Calculated properties

Crystal, Symmetry, Theory, Result
TiGaSn, "P4/mmm, tetragonal", r²SCAN, density 6.46 g/cm³; energy above competing phases 83 meV/atom; cohesive energy 3.89 eV/atom; states at Fermi level 0.52 per eV per atom
MgSb2S4, "Cmc21, orthorhombic", r²SCAN+rVV10, density 3.90 g/cm³; energy above competing phases 0 meV/atom; cohesive energy 3.53 eV/atom